Computed values

When H_i near the amorphous SiO₂/amorphous InGaZnO₄ interface, model 2 (depth of 4.0 Å in amorphous SiO₂ from interface 2, 1 O neighbor(s) in charge state +1, 1 Si neighbor(s) in charge state -1) is calculated with HSE06 hybrid DFT (remark: one site in one model; a metastable level; this method missed its lab check; includes rebonding), the vertical trap level E_T − E_V(a-InGaZnO₄) for charge -1 → 0 is 0.25 eV, the reorganisation energy released in charge state 0 after vertical charge transition from -1 is 2.28 eV and the mass-weighted displacement ΔQ between charge states 0 and -1 is 9.9 amu^½ Å.